Calculated properties

1. C8H12CdN6O4S2 in P21/c: r2SCAN+rVV10 energy above the convex hull 216 meV atom⁻¹, E_coh 4.48 eV per atom, theoretical density 1.88 g/cm³
2. Nb8N in P42/mnm: r2SCAN meta-GGA niobium 4d occupation number per atom 4.1, barycentre of the filled part of the Nb 4d band referenced to the Fermi energy -1.72 eV, nitrogen 2p occupation number per atom 4.0, barycentre of the filled part of the N 2p band referenced to the Fermi energy -5.69 eV
3. Cd2PbSb2 in P-3m1, #164: r2SCAN+rVV10 energy above the convex hull 0.0 meV atom⁻¹, E_coh 2.36 eV per atom, theoretical density 7.70 g/cm³, formation energy with SOC -0.060 eV per atom
4. lead dioxide in I4/m, #87: r2SCAN meta-GGA m_e* (DOS) 0.30 m₀, N_C (300 K) 4.1e+18 per cm³, splitting between the lowest and second-lowest conduction bands 2.56 eV, effective mass of a hole (m*_h) 12 m₀, effective hole mass for density of states calculations 12 m₀, valence-band effective DOS at 300 K 1.1e+21 per cm³
5. Ti2Pd9Te in P4/mmm, #123: r2SCAN meta-GGA DOS(E_F) 0.50 per eV per atom
6. Ag3SbF12 in P-1, #2: r2SCAN meta-GGA V_zz(Sb) -5.61 ×10²¹ V/m², Sb-site field-gradient asymmetry parameter 0.53, modulus of the antimony nuclear quadrupole coupling e²Qq/h 73.7 MHz, highest nuclear quadrupole resonance frequency of antimony 21.1 MHz
7. PdPt5Te12 in C2/m, #12: r2SCAN+rVV10 V_zz(Pd) 2.75 ×10²¹ V/m², Pd-site field-gradient asymmetry parameter 0.07, modulus of the palladium nuclear quadrupole coupling e²Qq/h 43.9 MHz, highest nuclear quadrupole resonance frequency of palladium 13.2 MHz
8. Bi2Ti3(PO4)6 in R3, #146: r2SCAN meta-GGA average Bader volume of Bi 20.2 Å^3, average Bader volume of Ti 7.0 Å^3, average Bader volume of P 2.8 Å^3, average Bader volume of O 15.7 Å^3